DFT results

Sc3CuO in Cmcm, orthorhombic | r²SCAN | net magnetic moment μ 0.0 μ_B/atom